DFT results

Formula & Symmetry & Case & Theory & Remark & Result \\
\hline
amorphous In-Zn oxide (In:Zn = 1:3) & - & O atom (bonded to 1 In and 3 Zn at 1.92 to 2.09 Å), defect-free, quenched sample 3 & r²SCAN with semicore states & such values missed their lab check; a learned potential made the glass; the sign means little, as η is near 1 & oxygen-17 quadrupolar coupling C_Q -2.18 MHz \\
isolated neutral Al–Sr diatomic system & - & lowest-lying state found, measured from the free-atom dissociation limit & scalar-relativistic r²SCAN & not checked against measurements & interaction potential at an internuclear distance of 0.5 Å 1028.2 eV; interaction potential at an internuclear distance of 0.6 Å 582.3 eV; interaction potential at an internuclear distance of 0.7 Å 349.1 eV; interaction potential at an internuclear distance of 0.8 Å 225.5 eV; interaction potential at an internuclear distance of 0.9 Å 153.9 eV; interaction potential at an internuclear distance of 1 Å 107.6 eV \\
second intermediate in the aqueous cleavage of the Si-O bond of SiF3-OSiH3 (a cluster model of SiO2) by water (helped by NH4⁺) & - & 3 further explicit waters, etchant at 1 mol/L, associative path; at this point: adduct & ωB97M-V/SMD//B3LYP-D4 & - & Si-O Wiberg bond order (bond to the leaving group) 0.66; IAO net charge q(Si) of the central atom 2.01 e; IAO charge q(O) of the leaving atom -1.02 e \\
stepped Si(001)-(2×1) with rebonded SB steps, H-terminated except at the reaction site & - & reaction SiH2Cl* + H* → SiH2* + HCl(g) (elimination from an adsorbed fragment; the group's Cl leaves with the other site's H, and its Si atom bonds to that site) at two neighbouring rebonded atoms at a step's foot (Si-SiH2Cl and Si-H), surface cell area 4.73 nm² & r²SCAN+rVV10 & not checked against measurements & E_act 2.84 eV; reverse reaction barrier relative to the adsorbed product state 0.96 eV \\
β-Si3N4(0001) surface with 6.0 NH2/nm² and 6.0 NH/nm² & - & reaction N-SiH2Cl* + NH2 → N-SiHCl* + NH3 (hydrogen abstraction by a radical; following N-H* + SiH2Cl2 → N-SiH2Cl* + HCl; the grafted Si is bonded to one NH of the surface), 1.50 nm² surface cell & transition-state theory on HSE06-D3(BJ)//r²SCAN+rVV10 & not checked against measurements & base-10 logarithm of the forward reaction rate (s⁻¹ per vacant site) for the gaseous reactant at 1 Torr and 100 °C 4.3; base-10 logarithm of the forward reaction rate (s⁻¹ per vacant site) for the gaseous reactant at 1 Torr and 200 °C 4.1; base-10 logarithm of the forward reaction rate (s⁻¹ per vacant site) for the gaseous reactant at 1 Torr and 300 °C 4.0; base-10 logarithm of the forward reaction rate (s⁻¹ per vacant site) for the gaseous reactant at 1 Torr and 400 °C 3.9; log10 k for the surface reaction of the adsorbed reactant (k in s⁻¹, 100 °C) 10.9; log10 k for the surface reaction of the adsorbed reactant (k in s⁻¹, 200 °C) 11.1 \\
amorphous form of Ga2O3 & - & Ga atom (bonded to 5 O at 1.85 to 2.11 Å), undefected host, quenched structure no. 1 & HSE06 on r²SCAN geometries & such values missed their lab check; a learned potential made the glass & C_Q (e²qQ/h) of ⁷¹Ga -21.6 MHz \\
gas-phase dissociation CuCp(NCMe) → CuCp + MeCN & - & NCMe: acetonitrile & r²SCAN-D4//ωB97X-D3(BJ) & not checked against measurements & bond dissociation energy at 0 K 1.92 eV \\
cubic CoAl & Pm-3m, #221 & interstitial chlorine (Cl_i) diffusion, p(HCl) = p(H2) = 1 bar, assuming a dilute solution and no compound formation & r²SCAN + harmonic transition-state theory & not checked against measurements; run without spin, though r2SCAN would give the crystal moments; the small cell strains the interstitial, raising its energy; the small cell strains the saddle, raising its energy & log10 permeability in atoms/(m·s) at 100 °C -104.4; log10 permeability in atoms/(m·s) at 400 °C -50.2; log10 permeability in atoms/(m·s) at 800 °C -25.0 \\
vacuum-separated HfO2 (011) slab containing 8 cation layers and constructed from the monoclinic structure (space group P21/c) & - & clean surface, 2×1 supercell & r²SCAN+rVV10 & not checked against measurements & vertical distance from cation layer 1 to cation layer 2, counted from the surface and averaged over the upper and lower faces 1.253 Å; vertical distance from cation layer 2 to cation layer 3, counted from the surface and averaged over the upper and lower faces 2.274 Å; vertical distance from cation layer 3 to cation layer 4, counted from the surface and averaged over the upper and lower faces 1.473 Å; vertical distance from cation layer 4 to cation layer 5, counted from the surface and averaged over the upper and lower faces 2.178 Å \\
isolated neutral Cr–Se diatomic system & - & lowest electronic state found, positive when Se carries the partial positive charge & scalar-relativistic r²SCAN & - & dipole moment at R = 1.2 Å -0.06 D; dipole moment at R = 1.3 Å -0.22 D; dipole moment at R = 1.4 Å -0.82 D; dipole moment at R = 1.5 Å -1.88 D; dipole moment at R = 1.6 Å -2.38 D; dipole moment at R = 1.8 Å -3.33 D \\
Pt(MeCp)Me3 adsorbed on bare MgO(100) & - & molecular adsorption, coverage 0.71 nm⁻² & r²SCAN+rVV10 & - & closest nonbonded contact between adsorbate H and surface Mg 2.49 Å; largest-magnitude change in Pt-C bond length on adsorption (signed) -0.014 Å \\
PFO* → PO* + F* on Rh(211) & - & - & harmonic transition-state theory on RPBE//rev-vdW-DF2 & - & log10 k_fwd (s⁻¹) at 200 °C 6.2; log10 k_fwd (s⁻¹) at 300 °C 7.3; log10 k_fwd (s⁻¹) at 400 °C 8.2; log10(k_rev/s⁻¹) at 300 °C, per site at unit coverages 3.7 \\
one extra Bi atom in 7% F fluorosilicate glass (SiOF) & - & mean over the most stable site of each cell & r²SCAN+rVV10 on r²SCAN geometries & not checked against measurements; the glass is a bond-switching model & trap level Et − Ev (+2/+1) 1.62 eV; trap level Et − Ev (+1/0) 3.09 eV; trap level Et − Ev (0/-1) 5.78 eV \\
α-cristobalite SiO2(101) with 4.9 NH2 per nm² & - & band of the scissor of NH2 bonded to Si (one mode per cell) at the reacting site after the step N-H* + Hf(NEtMe)4 → N-Hf(NEtMe)3* + HNEtMe, 1.6 nm² cell & r²SCAN+rVV10 & such values missed their lab check in r2SCAN+rVV10; one of several forms of this termination; the product may have lower forms & harmonic frequency ω 1570 cm⁻¹; ν̃_harm with H replaced by ²H 1170 cm⁻¹ \\
wurtzite GaN & P63mc & P on N's site next to interstitial F, charge 0, spin 1/2, about Cs symmetry & HSE & this charge is never the stable one & N↑ − N↓ summed over all F atoms 0.13 electrons; N↑ − N↓ summed over all Ga atoms 0.20 electrons; N↑ − N↓ summed over all N atoms 0.27 electrons; N↑ − N↓ summed over all P atoms 0.40 electrons \\
amorphous TiO2 film surface with an areal OH density of 4.1/nm² & - & reaction O-H* + Hf(MeCp)2Me(OMe) → O-Hf(MeCp)2(OMe)* + CH4 (Hf(MeCp)2Me(OMe) = methoxo(methyl)bis(methylcyclopentadienyl)hafnium), 1.46 nm² surface unit cell & rev-vdW-DF2//r²SCAN+rVV10 & not checked against measurements; one patch of a glass that a learned potential made & final-state energy with products adsorbed, relative to reactants at infinite separation -2.91 eV; E(separated products) − E(separated reactants) -2.64 eV; energy cost of desorbing the volatile by-product 0.27 eV \\
Pca21-phase HfO2 doped with 6.25% Al and 3.12% Ti (cation-site basis) and containing 1.56% compensating O vacancies (O-site basis) & - & σ = 0, single SQS configuration, Hf29Al2TiO63 & r²SCAN+rVV10 & - & average Born effective charge of Al 3.35 e; average Born effective charge of Hf 5.17 e; average Born effective charge of Ti 5.20 e; average Born effective charge of O -2.57 e \\
wurtzite Al0.75Sc0.25N with Y on 8.33% of the cation sites & - & (0001) film at -1% biaxial strain, one quasi-random Al32Sc12Y4N48 cell & GGA-PBEsol & the same calculation in r2SCAN+rVV10 missed its lab check & basal-plane high-frequency permittivity ε∞,11, 3 ∥ c 5.48; out-of-plane optical dielectric constant (parallel to c) 5.70 \\
bare α-Al2O3(0001) & - & Cl atom (in Cl3Hf; bonded to Hf, and to Al of the surface; Cl-Hf 2.60 Å, Cl-surface Al 2.24 Å) of the adsorbed product of the step HfCl4 → HfCl3* + Cl*, coverage 0.73 per nm² & HSE06 ΔSCF on r²SCAN+rVV10 geometries & not checked against measurements; the product may have lower forms & ΔBE(Cl 2p3/2) vs. Cl bonded to Hf in HfCl4(g) -1.39 eV \\
the second intermediate in the aqueous cleavage of the Si-Si bond of SiH2(OH)-Si(SiH3)2GeH3 (a cluster model of SiGe) by HF2⁻ & - & 3 further explicit waters, etchant at 1 mol/L, associative path; at this point: adduct & B3LYP-D4/C-PCM & - & d(Si–Si) for the bond to the leaving group 2.358 Å; interatomic distance between Si and F in the new bond 1.734 Å; ∠(new ligand–central atom–leaving group) 93 ° \\
polar orthorhombic (Pca21) Hf0.5Zr0.5O2 with Gd on 3.12% of the cation sites, Sc on 3.12% of the cation sites and compensating vacancies on 1.56% of the O sites & - & stress-free, one quasi-random Hf15Zr15GdScO63 cell, single domain, axis 1 the long one and 3 along the polarization as counted from fluorite & r²SCAN & not checked against measurements & C44 85 GPa; C55 78 GPa; C66 114 GPa \\
amorphous In-Ga-Zn oxide (In:Ga:Zn = 1:1:2) & - & O atom (neighbours Zn at 1.93 Å (which has 4 O), In at 2.09 Å (6 O), In at 2.22 Å (6 O); 3.24 Å from the defect) at an O vacancy (charge +1; the missing O was bonded to 1 In and 2 Zn; nearest metals Zn at 1.9 Å, In at 2.0 Å, Zn at 2.4 Å, Zn at 2.8 Å and In at 3.4 Å) & LAK on r²SCAN geometries & a learned potential made the glass; this form is never the stable one in HSE06 & local s spin magnetization inside the PAW sphere 0.005 electrons; α minus β p-electron population in the atom's PAW sphere 0.060 electrons \\
substitutional N at the O site in a-InGaZnO with In:Ga:Zn = 1:2:1 & - & site: O, original neighbors: Ga 1.95 Å, Ga 1.98 Å, Zn 2.03 Å, In 2.16 Å & HSE & a learned potential made the glass; not checked against measurements, and a related check on crystals missed; a single hole may be bound too weakly; one site in one model & trap depth Ec − Et (+1/0) 0.46 eV; trap depth Ec − Et (0/-1) 1.49 eV; trap level Et − Ev (+1/0) 2.35 eV; trap level Et − Ev (0/-1) 1.32 eV \\
LaRh & Cmcm & r2SCAN structure, axes a < c < b & PBEsol + Boltzmann transport with a constant relaxation time & the same calculation in r2SCAN missed its lab check on Hall coefficients for a constant mean free path & normal Hall coefficient at 295 K (low field along a, negative for n-type conduction) -5.21 ×10⁻¹⁰ m³/C; ordinary Hall coefficient R0 at 295 K in a weak field parallel to b (negative for electron-like carriers) 6.45 ×10⁻¹⁰ m³/C; RH (ordinary, B → 0, B ∥ c, T = 295 K, negative if electron-like) -25.4 ×10⁻¹⁰ m³/C; orientationally averaged weak-field ordinary Hall coefficient at 295 K -8.06 ×10⁻¹⁰ m³/C \\
zinc blende GaSb & - & interstitial magnesium atom (Mg_i), chemical potentials referenced to the elemental phases & HSE & an unsure finite-size correction; a lower state may be missing; not checked against measurements & defect formation energy E^f for a mid-gap Fermi level 1.25 eV; most stable charge state with the Fermi level at midgap 2 e; defect formation energy ΔHD,q (q = +2, EF = EV) 0.37 eV; defect formation energy ΔHD,q (q = +1, EF = EV) 1.14 eV \\
SiOₓ (amorphous, x = 1.75, cell formula Si40O70) & - & reaction Si-O + NH3 → Si-NH2 + H-O of one molecule with one Si-O bond, attack on Si bonded to 3 O and 1 Si at one representative 1.63 Å bond, leaving O bonded to 2 Si, 147° bond angle at that O & r²SCAN on r²SCAN+rVV10 geometries & not checked against measurements; the glass is a bond-switching model; other bonds change too & initial-state energy (molecule next to the bond) referenced to the free gas and the bare glass 0.16 eV \\
aqueous oxidation of the Si-Si bond of SiH3-SiH3 (a cluster model of silicon) by peracetic acid & - & one-step oxidation, [etchant] = 1 M, 3 extra explicit H2O & LC-ωPBE-D3(BJ)/SMD//B3LYP-D4 & this method missed its lab check & Gibbs free energy of activation ΔG‡ at 25 °C for the greatest climb from the reactants or any previously reached minimum 135.6 kJ/mol; log10 of the pseudo-first-order Eyring rate constant per bond in s⁻¹ at 25 °C and 1 mol/L etchant -11.0 \\
2H-WS2 & P6_3/mmc, #194 & phosphorus-for-sulfur substitution (P_S), chemical potentials referenced to the elemental phases & HSE & not checked against measurements & defect formation energy E^f for a mid-gap Fermi level 1.12 eV; most stable charge state with the Fermi level at midgap -1 e; defect formation energy ΔHD,q (q = 0, EF = EV) 1.80 eV; defect formation energy ΔHD,q (q = -1, EF = EV) 1.92 eV \\
zinc blende ZnSe & F-43m, #216 & germanium-for-selenium substitution (Ge_Se) & r²SCAN & - & Ge–Zn nearest-neighbour bond length for charge +2 2.41 Å; germanium displacement from the lattice site in the +2 charge state 1.59 Å; Ge–Zn nearest-neighbour bond length for charge -1 2.32 Å; germanium displacement from the lattice site in the -1 charge state 0.10 Å \\
added oxygen atom in amorphous TiN & - & zero-point energy omitted, average of the model structures & PBEsol on rescaled r²SCAN geometries & not checked against measurements; a most stable site has a host atom moved to another place, and a lower one may have been missed; leaves out a cell with no converged saddle; for H in metallic glasses such barriers are mostly above the measured ones; a learned potential made the glass & diffusion activation energy ED 3.39 eV \\
Cl on the Ni site at the (011) twin boundary in MnP-type NiSi & - & solute coverage of one atom per 0.66 nm² & GGA-PBEsol & not checked against measurements & lowest segregation energy, referenced to a substitutional site in bulk NiSi (negative values favour segregation) -0.81 eV \\
P solutes at the symmetric Σ3 (111)[1-10] tilt boundary in bcc Mo & - & interstitial impurity, 1.45 impurity atoms per nm² & PBEsol + Landauer transport & the same calculation in r2SCAN missed its lab check on pure metals' clean boundaries; may not be converged & ΔγGB (specific resistance change from the clean GB) 0.027 fΩ m²; ASR (area-specific resistance) 0.799 fΩ m²; mean electron reflection probability 50.0 %; conductance per area from the Landauer formula 0.6262 ×10¹⁵ S/m² \\